First-principles data

| Formula | Symmetry | Case | Method | Remark | E_f [eV] |
|---|---|---|---|---|---|
| CaCu2In | Pmma | neutral In vacancy, 32-atom cell, from the pure elements | HSE | doubtful: it includes the strain energy of another functional's geometry | 1.5 |